Computed values

[r2SCAN+U on a learned potential's paths] CaNi4O8 (R-3m), V_Ca migration, ion charge: 2, path: the easiest: migration barrier = 0.66 eV
[RPA+ on r2SCAN's orbitals] SnO2, O migration by the vacancy mechanism, rutile, charge +2 (remark: not checked against measurements): migration barrier (one hop, over the shortest distance, 2.61 Å) = 0.98 eV
[HSE06 on a learned potential's paths] langasite-type Ca3Al3NbSi2O14, V_Ca migration, ion charge: 2, path: the easiest: migration barrier = 1.74 eV
[HSE06 hybrid DFT] ZrO2 (P21/c), In migration by the vacancy mechanism, monoclinic, on Zr's site, paired with a vacancy of Zr, charge -5 (remark: The guest and the vacancy have formal charges of one sign, so they may repel, and be kept together only by the definition): migration barrier (along [0 0 1]) = 2.15 eV, top of the highest hop in which the guest moves = 1.74 eV
[RPA+ on r2SCAN's orbitals] gallium monophosphide, Sb diffusing interstitially, q = -1: migration barrier (in all three dimensions) = 1.71 eV
[HSE06 hybrid DFT] HfSiO4, N migration by the interstitial mechanism, zircon-type, charge +3 (remark: this method missed its lab check): migration barrier (in all three dimensions) = 2.72 eV
[RPA+ on r2SCAN's orbitals] ZnSe, Mn migration by the interstitial mechanism, zinc-blende, charge +1, unpaired electrons: 4 (remark: this method missed its lab check): migration barrier (in all three dimensions) = 0.36 eV
[r2SCAN on a learned potential's paths] ZnIn2SnO6 (R3), Zn diffusing interstitially, ion charge: 2, path: the easiest: migration barrier = 1.38 eV
[r2SCAN meta-GGA] gallium sesquioxide, Be diffusing interstitially, β-phase, q = +2 (remark: this method missed its lab check): migration barrier (along [0 1 0]) = 0.85 eV
[r2SCAN meta-GGA] silicon(IV) oxide (P3_221), Br diffusing interstitially, α-quartz, q = +1: migration barrier (along [0 0 1]) = 0.47 eV, upper bound on the migration barrier (in all three dimensions) = 2.11 eV
[r2SCAN meta-GGA] aluminium nitride, S diffusing interstitially, q = 0 (remark: this method missed its lab check): migration barrier (in all three dimensions) = 1.33 eV
[HSE06 hybrid DFT] aluminum(III) oxide, Mg diffusing interstitially, θ-phase, q = +2 (remark: this method missed its lab check): migration barrier (along [0 1 0]) = 0.47 eV
[r2SCAN meta-GGA] GaAs (F-43m), Fe migration by the interstitial mechanism, zinc-blende, charge +1, unpaired electrons: 3 (remark: The search reached its limit of time before it had tried every likely hop, so a lower path is likelier than usual): migration barrier (in all three dimensions) = 0.39 eV
[RPA+ on r2SCAN's orbitals] CsI, I migration by the vacancy mechanism, CsCl-type, charge +1 (remark: not checked against measurements): migration barrier (one hop, over the shortest distance, 4.62 Å) = 0.33 eV
[HSE06 hybrid DFT] scandium sesquioxide (Ia-3), Mg diffusing interstitially, bixbyite, q = +2 (remark: 1 of the search's elastic bands or relaxations gave no result, which could hide a lower path): migration barrier (in all three dimensions) = 1.54 eV
[HSE06 on a learned potential's paths] Cd(VO)2(PO4)2 (Fdd2), Cd migration by the vacancy mechanism, charge: 2, path: the easiest: migration barrier = 2.87 eV
[CCSD(T) embedded in RPA+] indium monophosphide, Ag diffusing interstitially, q = +1 (remark: The region's orbitals weren't clearly set apart from the rest in both structures, so the two regions may not be alike): migration barrier (in all three dimensions) = 0.49 eV
[r2SCAN meta-GGA] lithium metatantalate, Cu diffusing interstitially, rhombohedral, q = +2, unpaired electrons: 1 (remark: this method missed its lab check): migration barrier (within the (0 0 1) plane) = 1.03 eV
[CCSD(T) embedded in RPA+] tungsten(IV) selenide, H diffusing interstitially, bulk 2H, q = +1 (remark: The region's orbitals weren't clearly set apart from the rest in both structures, so the two regions may not be alike; The program warned of embedding_orbital_count_uncertain; this method missed its lab check): migration barrier (within the (0 0 1) plane) = 1.03 eV
[RPA+ on r2SCAN's orbitals] In2O3, C migration by the interstitial mechanism, bixbyite, charge +4 (remark: this method missed its lab check): migration barrier (in all three dimensions) = 1.79 eV
[HSE06 hybrid DFT] lanthanum aluminium oxide (R-3c), Ge diffusing interstitially, rhombohedral, q = 0 (remark: r2SCAN's barrier changed by -0.39 eV from the smaller supercell to the larger, so it may not be converged in the cell's size): migration barrier (in all three dimensions) = 1.59 eV
[RPA+ on r2SCAN's orbitals] yttrium sesquioxide, V_O migration, bixbyite, q = +2 (remark: not checked against measurements): migration barrier (one hop, over the shortest distance, 2.92 Å) = 1.02 eV
[r2SCAN meta-GGA] titanium(IV) oxide, Ar diffusing interstitially, anatase, q = 0 (remark: this method missed its lab check): migration barrier (in all three dimensions) = 0.58 eV
[r2SCAN meta-GGA] zirconium(IV) silicate, O-vacancy-assisted migration of O-site N, zircon-type, q = -1 (remark: At the highest saddle the closed shell isn't the lowest electronic state; this method missed its lab check): migration barrier (in all three dimensions) = 4.07 eV